{"compound": "monoclinic CuCdAlS3", "space_group": "Cm", "system": "(010) surface plane", "method": "r²SCAN", "ionization energy [eV]": 5.39}
{"compound": "rhombohedral Y3CoO6", "space_group": "R-3", "system": "(21-31) surface plane, no spin", "method": "r²SCAN", "ionization energy [eV]": 4.68}